formula; space group; system; method; remark; result; experiment
(100) Co2Pt surface; #12; d_slab = 11.6 Å; HSEsol; -; net magnetization 1.56 μB per atom; -
(10-10) YAlSi surface; #189; d_slab = 6.0 Å; DFT-HSE06; -; electron work function 3.00 eV; -
Au4In; #12; neutral krypton interstitial, in the indium-rich limit, using a cell of 30 atoms; DFT-PBEsol; -; defect formation energy 6.33 eV; -
Mg3Zn3S4Te2; #156; selenium substitutional on sulfur (site 2 of 4), 1 out of 12; DFT-r2SCAN; doubtful; ΔE_sub 0.09 eV; -
CdAlInO4; #74; -; DFT-r2SCAN; -; incompressibility 163 GPa; -
(11-20) In4P2AsSb surface; #156; d_slab = 8.6 Å; DFT-HSE06; -; E_vac − E_CBM 3.67 eV; -
Sc3Ti2TaN6; #12; vanadium substitutional on titanium, 1 out of 6; DFT-r2SCAN; -; "density of states within about 0.4 eV of the Fermi energy 0.307 states/eV per atom; spin polarization near the Fermi level 2.26 %; total magnetic moment per cell 1.839 Bohr magnetons"; -
CuAg3Ge4P4S4; #160; -; DFT-r2SCAN; -; "density of states within about 0.4 eV of the Fermi energy 0.096 states/eV per atom; mixing energy relative to CuGePS and AgGePS in the R3m structure 16.66 meV/atom"; -
(11-20) PdAu2 surface; #166; d_slab = 4.3 Å; DFT-PBEsol; -; electron work function 5.24 eV; -
CdHg2Zn2Te5; C2; -; r2SCAN+D4; -; formation energy from the elements -0.40 eV/atom; -
Si2SSe3; C2/m; -; MACE-MPA-0+D3(BJ) (machine-learned potential); -; atomic volume 27.3 Å³/atom; -
MoVSe2Te2; #6; isolated sheet, 2L; DFT-HSE06; doubtful; electron work function 5.32 eV; -
ScRu2Ga2; #127; germanium substitutional on gallium, 1 out of 12; DFT-r2SCAN; -; density of states within about 0.4 eV of the Fermi energy 0.401 states/eV per atom; -
CaIr4Si2; #136; -; DFT-r2SCAN; -; "a 7.581 Å; c-axis lattice parameter 3.824 Å; density 13.07 g/cm3; mean nearest-neighbour (NN) spacing 2.507 Å; smallest interatomic separation 2.438 Å"; -
MgO; Fm-3m; As substituting for Mg, 1 in 27; DD-RSH-CAM; -; "calculated max. energy gap near EF 3.773 eV; calculated ε(lowest unoccupied) − ε(highest occupied) 2.186 eV; total magnetic moment per cell 1 Bohr magnetons; maximum atom-resolved spin moment 0.398 Bohr magnetons"; undoped MgO (NaCl type, Fm-3m): band gap = 8.0 eV
(001) Nb8Pd surface; #69; d_slab = 20.6 Å; OFR2; -; electron work function 4.53 eV; -